First-principles data

- zircon-type O4PY, +6.75% shear strain between [100] and [001]: optB88-vdW energy difference ΔE with respect to the unstrained lattice 12.82 meV per atom, shear stress τ 5.030 GPa